First-principles data

* terbium tin telluride (Tb2SnTe) (I4_1/amd, no. 141): HSE volume 29.9 A^3/atom
* liberite (lithium beryllium silicate): r2SCAN+rVV10 D_calc 2.74 g/cm3, E_compound − E_competing phases -37 meV/atom, E_coh per atom 5.79 eV atom⁻¹; vs lab value: density 2.69 g/cm³ (liberite)
* cesium tin sulfide (CsSn4S8) (R-3m, no. 166): r2SCAN+rVV10 bulk modulus K 23 GPa
* CsAg (Pm-3m), (321) surface: r²SCAN ionization potential (IP) 2.01 eV
* ZnMn3Te4 (P-43m), neutral Te vacancy: r2SCAN+rVV10 change in net spin moment caused by a single vacancy 0.00 μ_B
* ZrNbO4F (P222_1, no. 17): r2SCANh net spin moment 0.00 μB per atom
* (10-10) intermetallic AcCu3 surface (P6_3/mmc, no. 194): r²SCAN surface energy 0.89 J m⁻²
* Mo3Co3C (Fd-3m): r²SCAN D_calc 9.38 g/cm3, E_compound − E_competing phases 60 meV/atom, E_coh per atom 5.52 eV atom⁻¹, DOS(EF) 0.91 per eV per atom
* ZrNiSi2 (Cmcm): r²SCAN shear elastic modulus 80 GPa, Young modulus 207 GPa
* silver zinc gallium oxide (AgZn2GaO4) (I-42m, no. 121), (102) surface plane: r²SCAN surface energy 1.07 J m⁻²
* AcB6 (Pm-3m): r²SCAN bulk modulus K 179 GPa
* SiTe (Pnma), (011) surface: r2SCAN+D4 surface energy 0.16 J m⁻²